DFT results

crystal	theory	remark	thermochemical threshold at 0 K [eV]
the gas-phase dissociative ionization e⁻ + Te(tBu)F → Te(tBu) + F⁺ + 2 e⁻	r²SCAN-D4//ωB97X-D3(BJ)	not checked against measurements	21.14